Calculated properties

Q: What does r²SCAN+D3(BJ) give for tetragonal LaOAt [P4/nmm, #129]?
A: The average electron effective mass is 0.88 m₀.

Q: What does DFT (PBEsol) give for LiCu3ZrSe4 [P-43m]?
A: The average electron effective mass is 0.33 m₀.

Q: What does mBEEF give for CsRbY2Se4 [P-6m2]?
A: The average electron effective mass is 0.57 m₀.

Q: What does DFT (LDA) give for triclinic Sc3AuO6 [P-1, #2]?
A: The average electron effective mass is 1.66 m₀.

Task: estimate the MS1 result for monoclinic SrCa2In2As4 [C2/m, #12].
Answer: average electron effective mass 0.32 m₀

Q: What does DFT (PBEsol) give for Ag4AlGa3S8 [C2] (remark: doubtful: it relaxed to a cell whose proportions differ from the given one's by over 8%)?
A: The average electron effective mass is 0.15 m₀.

Task: estimate the DFT (LDA) result for In2HfSiO7 [Cm].
Answer: average electron effective mass 0.41 m₀

Q: What does DFT (LDA) give for monoclinic Cs3Tl2GaO6 [C2/m, #12]?
A: The average electron effective mass is 0.27 m₀.

Q: What does TASK give for monoclinic AgAlSiTe2Se2 [C2, #5] (remark: doubtful)?
A: The average electron effective mass is 0.71 m₀.

Q: What does MGGAC give for tetragonal ordered In0.2Al0.8N [I-4, #82]?
A: The average electron effective mass is 0.30 m₀.

Task: estimate the DFT (r2SCAN) result for orthorhombic ordered AlAs0.5Sb0.5 [Fdd2, #43] (remark: doubtful).
Answer: average electron effective mass 0.33 m₀

Q: What does hybrid DFT (HSE06) give for monoclinic RbKScSbTe4 [P2/m, #10] (remark: doubtful)?
A: The average electron effective mass is 0.21 m₀.

Task: estimate the DFT (PBEsol) result for rhombohedral YLuO3 [R3c, #161].
Answer: average electron effective mass 0.44 m₀

Q: What does DFT (PBEsol) give for orthorhombic ordered LaSe0.5S1.5 [Imm2, #44]?
A: The average electron effective mass is 0.44 m₀.

Task: estimate the DFT (PBEsol) result for monoclinic LaMoN3 [P21/m, #11].
Answer: average electron effective mass 0.89 m₀

Task: estimate the r²SCAN+D3(BJ) result for a sheet of monoclinic HfTiSnS6 [Cm, #8] (2 layers).
Answer: average electron effective mass 0.58 m₀